Calculated properties

monoclinic Ca2CuRh3O8 in Cm, No. 8 by r2SCAN → F_vib(50 K) 66 meV per atom, F_vib(100 K) 65 meV per atom, F_vib(200 K) 57 meV per atom, F_vib(298 K) 41 meV per atom, F_vib(600 K) -42 meV per atom, F_vib(1000 K) -208 meV per atom
Ba3TeO6 in R-3 by r2SCAN → F_vib(50 K) 52 meV per atom, F_vib(100 K) 49 meV per atom, F_vib(200 K) 35 meV per atom, F_vib(298 K) 12 meV per atom, F_vib(600 K) -96 meV per atom, F_vib(1000 K) -297 meV per atom
BaSi7P10 in P1 by r2SCAN → F_vib(50 K) 56 meV per atom, F_vib(100 K) 54 meV per atom, F_vib(200 K) 43 meV per atom, F_vib(298 K) 24 meV per atom, F_vib(600 K) -72 meV per atom, F_vib(1000 K) -257 meV per atom
trigonal SrZn2P2 in P-3m1, No. 164 by r2SCAN → F_vib(50 K) 34 meV per atom, F_vib(100 K) 30 meV per atom, F_vib(200 K) 13 meV per atom, F_vib(298 K) -16 meV per atom, F_vib(600 K) -145 meV per atom, F_vib(1000 K) -375 meV per atom
AgCu2MnSe4 in I-42m by r2SCAN → F_vib(50 K) 24 meV per atom, F_vib(100 K) 17 meV per atom, F_vib(200 K) -9 meV per atom, F_vib(298 K) -47 meV per atom, F_vib(600 K) -206 meV per atom, F_vib(1000 K) -476 meV per atom
BaSnO2 in P21/c by r2SCAN → F_vib(50 K) 40 meV per atom, F_vib(100 K) 36 meV per atom, F_vib(200 K) 17 meV per atom, F_vib(298 K) -12 meV per atom, F_vib(600 K) -140 meV per atom, F_vib(1000 K) -369 meV per atom
Lu(CH3ON)2(HCO2)3 in C2 by r2SCAN → F_vib(50 K) 185 meV per atom, F_vib(100 K) 183 meV per atom, F_vib(200 K) 175 meV per atom, F_vib(298 K) 162 meV per atom, F_vib(600 K) 100 meV per atom, F_vib(1000 K) -23 meV per atom
rhombohedral CdIn4Sb4Se in R3m, No. 160 by r2SCAN+rVV10 → F_vib(50 K) 20 meV per atom, F_vib(100 K) 12 meV per atom, F_vib(200 K) -17 meV per atom, F_vib(298 K) -57 meV per atom, F_vib(600 K) -226 meV per atom, F_vib(1000 K) -509 meV per atom
Ag2Sn3Te4 in C2/m by r2SCAN+rVV10 → F_vib(50 K) 13 meV per atom, F_vib(100 K) 3 meV per atom, F_vib(200 K) -33 meV per atom, F_vib(298 K) -81 meV per atom, F_vib(600 K) -272 meV per atom, F_vib(1000 K) -585 meV per atom
tetragonal BaBr2F8 (barium tetrafluoridobromate(III)) in I-4, No. 82 by r2SCAN → F_vib(50 K) 40 meV per atom, F_vib(100 K) 36 meV per atom, F_vib(200 K) 16 meV per atom, F_vib(298 K) -13 meV per atom, F_vib(600 K) -143 meV per atom, F_vib(1000 K) -373 meV per atom
CsVF4 in P2/c by r2SCAN+U → F_vib(50 K) 46 meV per atom, F_vib(100 K) 42 meV per atom, F_vib(200 K) 25 meV per atom, F_vib(298 K) -1 meV per atom, F_vib(600 K) -120 meV per atom, F_vib(1000 K) -335 meV per atom
SrCa2S3 in Immm by r2SCAN → F_vib(50 K) 34 meV per atom, F_vib(100 K) 32 meV per atom, F_vib(200 K) 16 meV per atom, F_vib(298 K) -11 meV per atom, F_vib(600 K) -134 meV per atom, F_vib(1000 K) -357 meV per atom
monoclinic Sb4Te3Se3 in Cm, No. 8 by r2SCAN+rVV10 → F_vib(50 K) 16 meV per atom, F_vib(100 K) 8 meV per atom, F_vib(200 K) -23 meV per atom, F_vib(298 K) -65 meV per atom, F_vib(600 K) -241 meV per atom, F_vib(1000 K) -534 meV per atom
cubic Fe7Pt in Im-3m, No. 229 by r2SCAN → F_vib(50 K) 39 meV per atom, F_vib(100 K) 37 meV per atom, F_vib(200 K) 23 meV per atom, F_vib(298 K) 0.0 meV per atom, F_vib(600 K) -114 meV per atom, F_vib(1000 K) -325 meV per atom
Y3AlTiS7 in P63 by r2SCAN → F_vib(50 K) 41 meV per atom, F_vib(100 K) 38 meV per atom, F_vib(200 K) 24 meV per atom, F_vib(298 K) 0.0 meV per atom, F_vib(600 K) -116 meV per atom, F_vib(1000 K) -328 meV per atom
hexagonal CdTe (cadmium(II) telluride) in P6422, No. 181 by r2SCAN+rVV10 → F_vib(50 K) 16 meV per atom, F_vib(100 K) 6 meV per atom, F_vib(200 K) -27 meV per atom, F_vib(298 K) -72 meV per atom, F_vib(600 K) -254 meV per atom, F_vib(1000 K) -556 meV per atom